First-principles data

* Ga3AlBAs5 (space group Cm), Sn substituting for Ga (site 2 of 3), 1 in 15: r2SCAN meta-GGA lattice constant a 12.87 Å, unit-cell edge length b 3.922 Å, c-axis lattice parameter 9.541 Å, average distance from the impurity site to the 4 nearest atoms 2.587 Å, relative change in volume per atom 1.246 %
* Cs<sub>2</sub>TlMnCl<sub>6</sub> (space group Fm-3m), (110) surface plane, 7.5 Å thick layer: HSE06 hybrid DFT net spin moment 0.40 Bohr magnetons per atom
* cubic perovskite SrFeO3 (space group Pm-3m), Nb substituting for Sr, 1 in 8: DFT (PBEsol) (remark: doubtful) ΔE<sub>sub</sub> 0.88 eV
* K<sub>2</sub>HfF<sub>6</sub> (space group P-62m): DFT (PBEsol) K<sub>0</sub> 57 GPa
* ZrMnGa<sub>5</sub> (space group P4/mmm), Zr-site Na, sublattice concentration 1/4: SevenNet-l3i5 (machine-learned potential) ΔE<sub>sub</sub> 1.58 eV
* AsTe2 (space group P-3m1), (0001) surface, 10.9 Å film: DFT (PBEsol) E<sub>vac</sub> − E<sub>F</sub> 5.12 eV
* LaNi2BiAs (space group P4/nmm): r2SCAN meta-GGA lattice constant a 4.466 Å, c-axis lattice parameter 9.805 Å, ρ 9.176 g cm⁻³, average nearest-neighbor distance 2.645 Å, minimum atomic pair distance r<sub>min</sub> 2.411 Å
* Ir<sub>2</sub>NiCu<sub>2</sub>Al<sub>5</sub> (space group Amm2), (010) surface plane, 6.3 Å thick layer: DFT (PBEsol) E<sub>vac</sub> − E<sub>F</sub> 4.78 eV
* La<sub>6</sub>PtZn<sub>5</sub> (space group C2/m): r²SCAN+D3(BJ) electronic DOS in a window of about ±0.4 eV centered on the Fermi energy 0.775 states/eV per atom
* Cs<sub>2</sub>NH<sub>5</sub> (space group Cm), neutral H-site vacancy (site 1 of 4), 32-atom simulation cell, with respect to the elemental phases: optB86b-vdW (remark: doubtful: it includes the strain energy of another functional's geometry) formation enthalpy 0.83 eV
* AgSnBi (space group R-3m): PBEsol+D3(BJ) (remark: doubtful: it includes the strain energy of another functional's geometry) ΔH<sub>f</sub> 0.12 eV per atom
* MgRh<sub>3</sub>In<sub>2</sub> (space group P4/mmm), (110) surface plane, 9.0 Å thick layer: DFT (PBEsol) computed bandgap energy 0.00 eV